{"formula": "beryllium zinc cadmium sulfide (Be2ZnCdS4)", "sg": "#7", "xc": "HSE06", "theoretical energy band gap [eV]": 4.08}
{"formula": "Ge2 S1 Sn2 Te3", "sg": "#160", "case": "+1.5% (0001) biaxial strain", "xc": "PBEsol", "theoretical energy band gap [eV]": 0.25}
{"formula": "yttrium indium aluminum nitride (YIn2AlN4)", "sg": "#65", "xc": "B1WC", "theoretical energy band gap [eV]": 1.41}
{"formula": "Na2LiAsSe4", "sg": "I-4", "xc": "MS2", "theoretical energy band gap [eV]": 1.44}
{"formula": "Ba1 Ca1 Fe1 Se6 Sr1", "sg": "#216", "xc": "mBEEF", "theoretical energy band gap [eV]": 0.00}
{"formula": "palladium monogermanide (PdGe)", "sg": "#198", "case": "at 15 GPa", "xc": "HSE06", "theoretical energy band gap [eV]": 0.00}
{"formula": "As3 I4 P1 Te4", "sg": "#156", "xc": "HSE06+D3", "theoretical energy band gap [eV]": 1.38}
{"formula": "tristrontium dinitride (Sr3N2)", "sg": "#167", "xc": "HSE06", "theoretical energy band gap [eV]": 0.97}
{"formula": "Ti2Pd", "sg": "Fmmm", "xc": "PBEsol+DMFT", "theoretical energy band gap [eV]": 0.00}
{"formula": "Ge1 Li2 Ra1 Se4", "sg": "#121", "xc": "HISS", "theoretical energy band gap [eV]": 2.80}
{"formula": "Al2NP", "sg": "P-4m2", "case": "-2.4% uniaxial strain along [100], other dimensions held", "xc": "TASK", "theoretical energy band gap [eV]": 0.00}
{"formula": "Br5 Cl1 Hf1 Rb2", "sg": "#107", "xc": "r2SCAN", "theoretical energy band gap [eV]": 3.60}